Computed values

With LAK, we obtain for ZrMoN2 (P3m1) (+3.38% shear, axes [0001] and [1-100]) a DOS near E_F (about ±0.4 eV) of 0.412 states/eV per atom.